First-principles data

When Si2Cl6 adsorbed on amorphous SiO2 with 4.1 OH per 100 Å² of surface (1.45 nm² cell) is calculated with transition-state theory on rev-vdW-DF2//r2SCAN+rVV10 (remark: not checked against measurements; one patch of a glass that a learned potential made; the slab has a lower form), the Arrhenius activation energy of molecular desorption at 250 °C is 0.58 eV, the decadic logarithm of the molecular desorption rate constant in s⁻¹ at 150 °C is 10.0, the decadic logarithm of the molecular desorption rate constant in s⁻¹ at 250 °C is 11.4, the decadic logarithm of the molecular desorption rate constant in s⁻¹ at 350 °C is 12.3 and the decadic logarithm of the molecular desorption rate constant in s⁻¹ at 450 °C is 12.9.